Calculated properties

formula & system & method & remark & quadrupole coupling C_Q of ¹⁷O [MHz] \\
\hline
amorphous InGaZnO4 generated with a cooling rate of 270 K/ps & O atom (bonded to 2 In and 1 Ga; 2.52 Å from the defect) at an O vacancy holding two H (charge 0; as two H on metals; the missing O was bonded to 2 In and 2 Ga; nearest metals Ga at 1.8 Å, In at 2.1 Å, Ga at 2.4 Å, In at 2.5 Å and In at 3.6 Å) & HSE06 on r²SCAN geometries & such values missed their lab check; a learned potential made the glass & 4.85 \\